At the r2SCAN+rVV10 level, an Al atom (in C4H10AlO; bonded to O and C, and to Cl of the surface) of reacted AlMe2(OiPr) (split into C4H10AlClO (with Cl from the slab, with no bond to the surface) and CH3 (on Ge)) on (2×1)-reconstructed Si0.5Ge0.5(100) with each dimer atom capped by a single Cl (surface coverage 0.82 nm⁻²) (remark: one random arrangement of the alloy; other products may be lower) shows a bond length Al-O of 1.68 Å, a bond length Al-C of 1.93 Å, a bond length Al-Cl (to the surface) of 2.11 Å and a height above the adsorbate-free surface's top heavy atom of 2.8 Å.